- Zr4GaSnC2 (space group P-6m2), neutral Sn-on-Ga antisite, 32-atom cell: DFT-r2SCAN (remark: doubtful: the result may have an error that comes from the set-up or the analysis) average nearest-neighbor outward relaxation at the defect site 0.021 Å
- MnRuIrGa (space group R3m), neutral Ir-on-Ga antisite, 32-atom cell: DFT-PBEsol average nearest-neighbor outward relaxation at the defect site 0.047 Å, maximum displacement of a host atom from its unrelaxed position 0.258 Å
- Ga3As2Sb (space group R3), neutral Ga-on-As antisite (site 1 of 2), 24-atom cell: DFT-r2SCAN average nearest-neighbor outward relaxation at the defect site -0.031 Å, maximum displacement of a host atom from its unrelaxed position 0.205 Å
- cubic KCuF$_3$ (space group Pm-3m), neutral F vacancy defect, 40-site supercell: DFT-r2SCAN average nearest-neighbor outward relaxation at the defect site -0.077 Å, maximum displacement of a host atom from its unrelaxed position 0.169 Å
- tetragonal Ag$_9$In$_2$Ga (space group P4/mmm), neutral In vacancy defect, 24-site supercell: DFT-r2SCAN average nearest-neighbor outward relaxation at the defect site -0.040 Å, maximum displacement of a host atom from its unrelaxed position 0.069 Å
- TaCo6Al (space group P-6m2), neutral Co vacancy (site 2 of 2), 24-atom cell: DFT-r2SCAN average nearest-neighbor outward relaxation at the defect site -0.042 Å, maximum displacement of a host atom from its unrelaxed position 0.314 Å
- Mg3Sc4Hf (space group P4/mmm), neutral Sc vacancy (next to 4 Hf, 4 Mg and 4 Sc), 32-atom cell: DFT-r2SCAN average nearest-neighbor outward relaxation at the defect site -0.013 Å, maximum displacement of a host atom from its unrelaxed position 0.095 Å
- orthorhombic RuCo$_3$Cu$_2$ (space group Amm2), neutral Cu vacancy defect (next to 6 Co and 6 Cu), 36-site supercell: DFT-PBEsol average nearest-neighbor outward relaxation at the defect site -0.026 Å, maximum displacement of a host atom from its unrelaxed position 0.045 Å